Calculated properties

r2SCAN+rVV10 predicts that a free-standing (0001) film of 3 cation layers cut from wurtzite (P63mc) GaN (2×2 cell, with 1 × (N³⁻ added on the positive face and N³⁻ taken off on the negative face) per 35 Å² cell) (remark: not checked against measurements) has an average bond length d_avg of N coordinated to 3 metal atoms at the surface with positive polarization charge of 2.00 Å, an average Bader charge of N_3c on the P+ surface of -1.35 e, an average bond length d_avg of N coordinated to 4 metal atoms at the surface with positive polarization charge of 1.97 Å and an average Bader charge of N_4c on the P+ surface of -1.57 e.